Calculated properties

r2SCAN+rVV10 predicts that AmLiCs2At6 (Fm-3m) has a nearest neighbours (Li–At) of 2.99 Å, a nearest neighbours (Am–At) of 3.15 Å and a nearest neighbours (Cs–At) of 4.34 Å.

r²SCAN gives Zr5VSb2 (I4/mcm) a nearest neighbours (V–V) of 2.79 Å, a nearest neighbours (Zr–Zr) of 2.79 Å, a nearest neighbours (Zr–V) of 2.83 Å and a nearest neighbours (Zr–Sb) of 2.92 Å.